First-principles data

Q: What does harmonic transition-state theory on r²SCAN+rVV10//rev-vdW-DF2 give for the reaction SiH3N(CH3)2* → N(CH3)2* + SiH3* on Mo(110) (remark: the same calculation in rev-vdW-DF2 missed its lab check on barriers; it probably has a faster way to split)?
A: The decadic logarithm of the forward rate coefficient in s⁻¹ at 200 °C is 8.5, the decadic logarithm of the forward rate coefficient in s⁻¹ at 300 °C is 9.5, the decadic logarithm of the forward rate coefficient in s⁻¹ at 400 °C is 10.1, the log10(k_rev/s⁻¹) at 300 °C, per site at unit coverages is 5.8 and the log10 of the probability of reaction per surface impingement from the gas at 300 °C is 0.0.

Task: estimate the harmonic transition-state theory on rev-vdW-DF2 result for the reaction BBB* → B2* + B* on Ru(0001) (remark: this method missed its lab check on barriers).
Answer: decadic logarithm of the forward rate coefficient in s⁻¹ at 200 °C 4.5, decadic logarithm of the forward rate coefficient in s⁻¹ at 300 °C 6.1, decadic logarithm of the forward rate coefficient in s⁻¹ at 400 °C 7.1 and log10(k_rev/s⁻¹) at 300 °C, per site at unit coverages 9.2

Task: estimate the harmonic transition-state theory on optB88-vdW//rev-vdW-DF2 result for the bond-breaking step HCOOH* → COOH* + hydrogen adatom on rhodium (111) with a preadsorbed CO density of 9.9 nm⁻² (1.01 nm² cell) (remark: the same calculation in rev-vdW-DF2 missed its lab check on clean surfaces' barriers).
Answer: decadic logarithm of the forward rate coefficient in s⁻¹ at 200 °C -0.4, decadic logarithm of the forward rate coefficient in s⁻¹ at 300 °C 1.8, decadic logarithm of the forward rate coefficient in s⁻¹ at 400 °C 3.3, log10(k_rev/s⁻¹) at 300 °C, per site at unit coverages 5.5 and log10 of the reactive uptake coefficient at 300 °C, excluding site blocking by the layer -7.1

Q: What does harmonic transition-state theory on RPBE//rev-vdW-DF2 give for the reaction Ni(tmeda)Cl* → NiCl* + tmeda* on Ni/Si-terminated NiSi(111) (tmeda: tetramethylethylenediamine)?
A: The decadic logarithm of the forward rate coefficient in s⁻¹ at 200 °C is 11.5, the decadic logarithm of the forward rate coefficient in s⁻¹ at 300 °C is 12.0, the decadic logarithm of the forward rate coefficient in s⁻¹ at 400 °C is 12.3 and the log10(k_rev/s⁻¹) at 300 °C, per site at unit coverages is 10.1.

Q: What does harmonic transition-state theory on rev-vdW-DF2 give for the surface step SiH₃OC(CF₃)(CHC(CF₃)(O))* → SiH₂OC(CF₃)(CHC(CF₃)(O))* + H* on the Ir(111) surface (remark: this method missed its lab check on barriers; the path may rise further; it probably has a faster way to split; only an estimate, as no saddle converged)?
A: The decadic logarithm of the forward rate coefficient in s⁻¹ at 200 °C is 11.6, the decadic logarithm of the forward rate coefficient in s⁻¹ at 300 °C is 11.8, the decadic logarithm of the forward rate coefficient in s⁻¹ at 400 °C is 12.0 and the log10 of the probability of reaction per surface impingement from the gas at 300 °C is -4.5.